DFT results

At the revPBE level, CuGaO2 in R3m shows a density of states N(E) averaged over approximately EF ± 0.2 eV of 0.342 states/eV per atom and a Fermi velocity averaged over the Fermi surface of 1.832 10⁵ m/s.

According to DFT (PBEsol), Fe2OTe in R-3m (remark: not the ground state) has a crystallographic density Dx of 7.687 g cm⁻³, a mean nearest-neighbour distance of 2.282 Å, a cell length a of 3.356 Å, a lattice constant c of 16.96 Å and a Te-site bond length averaged over the 6 nearest neighbours of 2.752 Å.